HSE12s run on V2Ti2O7 (Fd-3m) finished: net spin moment = 0.36 Bohr magnetons per atom
DFT (PBEsol) run on Co2Cu3Pt2 (C2/m), (001) biaxial strain, ε = +1.5% finished: density of electronic states g(E) within roughly 0.2 eV on either side of the Fermi level = 1.007 states/eV per atom, spin polarisation near the Fermi level = -61.47 %, largest local magnetic moment (spin contribution) = 1.713 μ_B, elastic strain energy = 5.584 meV/atom, ⟨σ∥⟩ (tension positive) = 4.798 GPa
DFT (PBEsol) run on ThCr2Si2-type As2BaPd2 (I4/mmm) finished: lowest optical phonon frequency at Γ (imaginary shown as negative) = -32.76 cm-1
MS1 run on WMo2 (P-1) finished: density of electronic states g(E) within roughly 0.2 eV on either side of the Fermi level = 0.530 states/eV per atom
DFT (PBEsol) run on ClEuF (P4/nmm) finished: unit-cell edge length a = 4.010 Å, lattice constant c = 6.903 Å, ρ = 6.176 g/cc, average nearest-neighbour interatomic distance = 2.646 Å, shortest Cl nearest-neighbour distance = 2.996 Å, longest Cl–X distance (X = first-shell neighbor) = 3.458 Å [experiment: a = 4.098 Å (PbFCl type)]
MVS run on CuLa2Li5Y4 (I4/mmm) finished: computed electronic band gap = 0.00 eV
mBEEF run on Ti8In (I4/mmm) (remark: doubtful: it includes the strain energy of another functional's geometry) finished: E_form = -0.07 eV atom⁻¹
MACE-MPA-0 (machine-learned potential) run on Co9HfZr2 (R-3m), (0001) biaxial strain, ε = +2% finished: elastic strain energy = 9.621 meV/atom, ⟨σ∥⟩ (tension positive) = 5.578 GPa